Simulation summary

formula  space group  case  theory  mean density of states in a window of roughly ±0.4 eV centred on E_F [states/eV per atom]
CuAl3  P-3m1, trigonal  Si(Al) center (site 3 of 7), 8.33% Si  PBEsol  0.382